Compound, Case, Theory, Remark, Result
α-AlF3(01-12) with one extra AlF3 formula unit, "ligand transfer F* + AlCl(CH3)2 → Cl* + AlF(CH3)2, which hands Cl to the added Al atom (originally bonded to 5 F; already with 2 Cl in place of as many F), 1.92 nm² slab cell", HSE06-D3(BJ)//r²SCAN+rVV10, not checked against measurements, reactant adsorption energy before reaction (negative means binding) -2.24 eV; energy of reaction between the separated reactants and the separated products 0.20 eV
a-Si3N4 slab carrying 4.3 F and 4.3 NH per nm² of surface, "etch step ClF3(g) → ClF2 (on a further N) + F (on the site's own Si), with none of the surface's bonds parted (the first reaction of ClF3 near the Si-N back bond of (*N)SiF3; once the site has reacted with 2 HF), initial Si coordination: F at 1.57, F at 1.58, F at 1.58, N at 1.67 Å, lateral cell area 1.16 nm²", rev-vdW-DF2//r²SCAN+rVV10, "not checked against measurements; one patch of a glass that a learned potential made; one site of one small amorphous model; the surface is metastable, as it has a lower form", E_ads of the reactant (negative if bound) -1.25 eV